* Cu7Al3 in C2/m: r²SCAN C<sub>abs</sub>/V of a small sphere in water (400–700 nm) 20 μm²/μm³, C<sub>abs</sub>/V of a small sphere in water (700–1350 nm) 2.5 μm²/μm³
* CmSiO<sub>4</sub> in I4<sub>1</sub>/amd, #141: r²SCAN C<sub>abs</sub>/V of a small sphere in water (400–700 nm) 12 μm²/μm³, C<sub>abs</sub>/V of a small sphere in water (700–1350 nm) 20 μm²/μm³
* CaYAuZn in F-43m: r²SCAN C<sub>abs</sub>/V of a small sphere in water (400–700 nm) 27 μm²/μm³, C<sub>abs</sub>/V of a small sphere in water (700–1350 nm) 8.1 μm²/μm³
* AgTaS<sub>3</sub> in Cmcm, #63: r²SCAN C<sub>abs</sub>/V of a small sphere in water (400–700 nm) 5.4 μm²/μm³, C<sub>abs</sub>/V of a small sphere in water (700–1350 nm) 1.5 μm²/μm³
* Hg<sub>2</sub>NbF<sub>6</sub> in P-31m, #162: r2SCAN+rVV10 C<sub>abs</sub>/V of a small sphere in water (400–700 nm) 3.6 μm²/μm³, C<sub>abs</sub>/V of a small sphere in water (700–1350 nm) 26 μm²/μm³
* Sc<sub>2</sub>Hf<sub>3</sub>Al in Cmmm, #65: r²SCAN C<sub>abs</sub>/V of a small sphere in water (400–700 nm) 17 μm²/μm³, C<sub>abs</sub>/V of a small sphere in water (700–1350 nm) 4.1 μm²/μm³
* La6RuZn2 in Amm2: r²SCAN C<sub>abs</sub>/V of a small sphere in water (400–700 nm) 16 μm²/μm³, C<sub>abs</sub>/V of a small sphere in water (700–1350 nm) 3.8 μm²/μm³
* Sr<sub>2</sub>AuZn<sub>4</sub>Ge<sub>3</sub> in P-4m2, #115: r²SCAN C<sub>abs</sub>/V of a small sphere in water (400–700 nm) 13 μm²/μm³, C<sub>abs</sub>/V of a small sphere in water (700–1350 nm) 7.9 μm²/μm³
* CuSbTeO<sub>6</sub> in P-31c, #163: r2SCAN+U C<sub>abs</sub>/V of a small sphere in water (400–700 nm) 5.6 μm²/μm³, C<sub>abs</sub>/V of a small sphere in water (700–1350 nm) 3.3 μm²/μm³
* Pd<sub>8</sub>B<sub>2</sub>Sb in C2/m, #12: r²SCAN C<sub>abs</sub>/V of a small sphere in water (400–700 nm) 20 μm²/μm³, C<sub>abs</sub>/V of a small sphere in water (700–1350 nm) 4.7 μm²/μm³
* LaRh6Sn3Si in P-6m2: r²SCAN C<sub>abs</sub>/V of a small sphere in water (400–700 nm) 15 μm²/μm³, C<sub>abs</sub>/V of a small sphere in water (700–1350 nm) 4.5 μm²/μm³
* InSb-IV in Cmcm: r2SCAN+rVV10 C<sub>abs</sub>/V of a small sphere in water (400–700 nm) 8.5 μm²/μm³, C<sub>abs</sub>/V of a small sphere in water (700–1350 nm) 3.1 μm²/μm³
* SrCaLa2Co in P4/mmm: r²SCAN C<sub>abs</sub>/V of a small sphere in water (400–700 nm) 23 μm²/μm³, C<sub>abs</sub>/V of a small sphere in water (700–1350 nm) 6.8 μm²/μm³
* PtSe in R-3m, #166: r2SCAN+rVV10 C<sub>abs</sub>/V of a small sphere in water (400–700 nm) 17 μm²/μm³, C<sub>abs</sub>/V of a small sphere in water (700–1350 nm) 6.5 μm²/μm³
* DyReB<sub>4</sub> in Pbam, #55: r²SCAN C<sub>abs</sub>/V of a small sphere in water (400–700 nm) 12 μm²/μm³, C<sub>abs</sub>/V of a small sphere in water (700–1350 nm) 5.0 μm²/μm³
* La<sub>2</sub>NiPt<sub>3</sub>Zn<sub>4</sub> in P-4m2, #115: r²SCAN C<sub>abs</sub>/V of a small sphere in water (400–700 nm) 20 μm²/μm³, C<sub>abs</sub>/V of a small sphere in water (700–1350 nm) 5.2 μm²/μm³
* Ni3As in Cmcm: r²SCAN C<sub>abs</sub>/V of a small sphere in water (400–700 nm) 19 μm²/μm³, C<sub>abs</sub>/V of a small sphere in water (700–1350 nm) 4.9 μm²/μm³
* CuPdRhSe<sub>4</sub> in Imma, #74: r²SCAN C<sub>abs</sub>/V of a small sphere in water (400–700 nm) 15 μm²/μm³, C<sub>abs</sub>/V of a small sphere in water (700–1350 nm) 4.1 μm²/μm³
* Ru4Rh2Pt3 in C2/m: r²SCAN C<sub>abs</sub>/V of a small sphere in water (400–700 nm) 6.1 μm²/μm³, C<sub>abs</sub>/V of a small sphere in water (700–1350 nm) 1.5 μm²/μm³
* Cu<sub>3</sub>SF<sub>2</sub> in Imm2, #44: r²SCAN C<sub>abs</sub>/V of a small sphere in water (400–700 nm) 18 μm²/μm³, C<sub>abs</sub>/V of a small sphere in water (700–1350 nm) 8.8 μm²/μm³
* Nb<sub>2</sub>Ga in I4/mcm, #140: r²SCAN C<sub>abs</sub>/V of a small sphere in water (400–700 nm) 13 μm²/μm³, C<sub>abs</sub>/V of a small sphere in water (700–1350 nm) 4.0 μm²/μm³
* Au5Al4 in Immm: r²SCAN C<sub>abs</sub>/V of a small sphere in water (400–700 nm) 11 μm²/μm³, C<sub>abs</sub>/V of a small sphere in water (700–1350 nm) 2.7 μm²/μm³
* ZnIn<sub>6</sub>Sn in C2/m, #12: r²SCAN C<sub>abs</sub>/V of a small sphere in water (400–700 nm) 3.7 μm²/μm³, C<sub>abs</sub>/V of a small sphere in water (700–1350 nm) 1.3 μm²/μm³
* Sc<sub>2</sub>Pt<sub>9</sub>Sb in P4/mmm, #123: r²SCAN C<sub>abs</sub>/V of a small sphere in water (400–700 nm) 8.3 μm²/μm³, C<sub>abs</sub>/V of a small sphere in water (700–1350 nm) 3.4 μm²/μm³
* PrZn in Pm-3m, #221: r²SCAN C<sub>abs</sub>/V of a small sphere in water (400–700 nm) 16 μm²/μm³, C<sub>abs</sub>/V of a small sphere in water (700–1350 nm) 5.1 μm²/μm³
* Ba<sub>3</sub>Cu<sub>11</sub> in Immm, #71: r²SCAN C<sub>abs</sub>/V of a small sphere in water (400–700 nm) 24 μm²/μm³, C<sub>abs</sub>/V of a small sphere in water (700–1350 nm) 5.5 μm²/μm³
* Y<sub>2</sub>Ni<sub>2</sub>In in P4/mbm, #127: r²SCAN C<sub>abs</sub>/V of a small sphere in water (400–700 nm) 18 μm²/μm³, C<sub>abs</sub>/V of a small sphere in water (700–1350 nm) 5.5 μm²/μm³
* Sc5MgZn4 in P4/mmm: r²SCAN C<sub>abs</sub>/V of a small sphere in water (400–700 nm) 21 μm²/μm³, C<sub>abs</sub>/V of a small sphere in water (700–1350 nm) 6.1 μm²/μm³
* Li<sub>2</sub>CuAs in P6<sub>3</sub>/mmc, #194: r²SCAN C<sub>abs</sub>/V of a small sphere in water (400–700 nm) 5.9 μm²/μm³, C<sub>abs</sub>/V of a small sphere in water (700–1350 nm) 0.93 μm²/μm³
* Ca<sub>2</sub>PdPt<sub>3</sub>Si<sub>4</sub> in P-4m2, #115: r²SCAN C<sub>abs</sub>/V of a small sphere in water (400–700 nm) 30 μm²/μm³, C<sub>abs</sub>/V of a small sphere in water (700–1350 nm) 4.5 μm²/μm³
* PdAu<sub>4</sub> in C2/m, #12: r²SCAN C<sub>abs</sub>/V of a small sphere in water (400–700 nm) 24 μm²/μm³, C<sub>abs</sub>/V of a small sphere in water (700–1350 nm) 5.0 μm²/μm³
* ScMgPtZn in F-43m, #216: r²SCAN C<sub>abs</sub>/V of a small sphere in water (400–700 nm) 27 μm²/μm³, C<sub>abs</sub>/V of a small sphere in water (700–1350 nm) 4.0 μm²/μm³